Simulation summary

Compound; Space group; Method; Result
monoclinic Ra2NaAg3Si2S8; P2; DFT (PBEsol); "mean distance from Ag to its 2 nearest neighbours 2.557 Å; mean distance from Na to its 2 nearest neighbours 2.681 Å"
Fr4Na3AgS4; C2/m; DFT (r2SCAN); "mean distance from Ag to its 2 nearest neighbours 2.369 Å; mean distance from Na to its 2 nearest neighbours 2.617 Å"
monoclinic CuAg3Bi2O6; Pc; DFT (PBEsol); "mean distance from Ag to its 2 nearest neighbours 2.188 Å; mean distance from Cu to its 2 nearest neighbours 1.807 Å"
monoclinic Ba2Cu3AgO4; C2/m; DFT (r2SCAN); "mean distance from Ag to its 2 nearest neighbours 2.091 Å; mean distance from Cu to its 2 nearest neighbours 1.831 Å"